{"formula": "ordered W₀.₅Mo₀.₅B₂", "sg": "R3m", "case": "neutral V_Mo center, 24-atom cell, chemical potentials of the pure elements", "xc": "r2SCAN", "remark": "doubtful: it includes the strain energy of another functional's geometry", "defect formation energy [eV]": 2.74}